First-principles data

| compound | symmetry | system | theory | remark | result |
|---|---|---|---|---|---|
| Ga2AuSc3 | P4/mmm | - | rev-vdW-DF2 | - | calculated band gap Eg 0.00 eV |
| Ag4Al7 | C2/m | - | SevenNet-l3i5 (machine-learned potential) | - | shear modulus (VRH average) 15.20 GPa; E_Hill 42.99 GPa; Voigt-Reuss-Hill Poisson ratio ν_VRH 0.414; longitudinal acoustic velocity (polycrystalline average) 4.325 km/s; transverse elastic wave velocity in the polycrystal 1.657 km/s; Debye temperature derived from elastic moduli 218.0 K |
| Ta3Mo5 | I4/mmm | (100) surface, 6.7 Å film | HSE06 | - | calculated band gap Eg 0.00 eV |
| Sr6SeTe5 | C2/m | - | HSE06 | - | mean atomic volume 36.4 Å³/atom |
| PdSeO3 | - | neutral Se vacancy in a sheet, 40-atom cell | r²SCAN | doubtful | ionisation energy 5.55 eV |
| Pb2CoWO6 | C2/m | - | r²SCAN | not the ground state | maximum site-projected spin moment 2.668 μB |
| L21 AlRh2Mn | - | (1 1 0) surface, 4.2 Å thick film | r2SCAN+SOC | - | net magnetic moment μ 1.16 Bohr magnetons per atom |
| YLa4Se5 | I4/mmm | substitutional P impurity at the Se site (next to 6 La), on 1 of 25 sublattice sites | mBEEF | - | density of states N(E) averaged over approximately EF ± 0.4 eV 0.598 states/eV per atom |
| In3GaSe3S | - | neutral S-on-In antisite (next to 1 Ga and 3 Se) in a sheet, 32-atom cell | r²SCAN | doubtful | ionisation energy 6.00 eV |
| MgSr8Ba2 | C2/m | (1 1 0) surface, 6.1 Å thick film | PBEsol | - | surface energy per unit area 0.45 J m-2 |
| KAsF6 | R-3m | (11-20) surface, 3.7 Å thick film | HSE06 | - | surface energy per unit area 0.08 J m-2 |
| PdTi6Sb | Pm-3 | substitutional Ni impurity at the Pd site, on 1 of 4 sublattice sites | r2SCAN+SOC | - | density of states N(E) averaged over approximately EF ± 0.4 eV 1.058 states/eV per atom |